formula	space group	system	theory	EA [eV]
Cu6Zn3Sn3Se4S8	Cm	(010) slab, Cu6S6 termination above Zn3Sn3Se4S2, from the bulk band edges	HSE06	5.15
chalcopyrite CuGaTe2	-	(110) slab, CuGaTe2 termination above CuGaTe2, from the bulk band edges	HSE06	3.75
Nb(S2)(P2S6)	Cmce	(001) slab, S termination above 2 S, from the bulk band edges	r2SCAN+rVV10	4.06
Ba6ZrO8	Fm-3m	(110) surface, ending in half a plane of Ba over 2 O, from the bulk band edges	HSE06	-0.44
SbSe2	C2/m	(010) surface, ending in SbSe2 over SbSe2, from the bulk band edges	HSE06	4.16
Ce2NCl3	Ibam	(010) slab, Cl termination above Ce, from the bulk band edges	HSE06	2.54
BaGd2O4	Fd-3m	(110) slab, a half layer of Gd termination above O, from the bulk band edges	r2SCAN	-0.16
BaCu2SnSe4	Ama2	(100) slab, a half layer of Ba termination above Se, from the bulk band edges	r2SCAN+rVV10	2.96
CdZnO2	Pna21	(110) slab, ZnO termination above ZnO, from the bulk band edges	r2SCAN	5.88
SrRuO4	I41/a	(101) slab, O termination above O, Ru and O, from the bulk band edges	HSE06	5.71
C2H3ClCuN	Pnma	(001) slab, 2 H termination above C, from the bulk band edges	HSE06	1.07
ilmenite-type ZnGeO3	R-3	(10-11) slab, O termination above Ge, from the bulk band edges	r2SCAN	5.09